First-principles data

Within HSE, a substitutional zinc impurity neighboring a substitutional zinc impurity in diamond cubic Si (charge 0, spin 1, about D3d symmetry, nucleus: Si with 4 Si at 2.36 Å, 2.36 Å from the atom with the most spin, mean of 6 alike) (remark: the ground state is unsure; probably depends on the cell's size; the isotropic part lacks core polarization) is found to have a ²⁹Si A-tensor principal component of least magnitude of -0.39 MHz, a ²⁹Si principal hyperfine coupling constant (intermediate in magnitude) of 1.24 MHz and a ²⁹Si HF tensor principal value Aii (largest in magnitude) of 1.74 MHz.
An oxygen-on-carbon substitution neighboring interstitial hydrogen in 4H-SiC (4H polytype, charge 0, spin 1/2, on the quasi-cubic site of C, about C1 symmetry, nucleus: Si with 1 H at 1.55 Å and 3 C at 1.86 to 1.90 Å, 3.29 Å from the atom with the most spin) was studied in HSE (remark: this charge is never the stable one; the isotropic part lacks core polarization), where its ²⁹Si A-tensor principal component of least magnitude equals -219 MHz, its ²⁹Si principal hyperfine coupling constant (intermediate in magnitude) equals -219 MHz and its ²⁹Si HF tensor principal value Aii (largest in magnitude) equals -289 MHz.
Within HSE, interstitial oxygen in β-Si₃N₄ (space group P6₃/m, no. 176) (charge -1, spin 1/2, about Cs symmetry, nucleus: Si with 1 O at 1.76 Å and 4 N at 1.77 to 1.92 Å, 1.76 Å from the atom with the most spin) (remark: this charge is never the stable one; the isotropic part lacks core polarization) is found to have a ²⁹Si A-tensor principal component of least magnitude of 27.5 MHz, a ²⁹Si principal hyperfine coupling constant (intermediate in magnitude) of 29.0 MHz and a ²⁹Si HF tensor principal value Aii (largest in magnitude) of 29.1 MHz.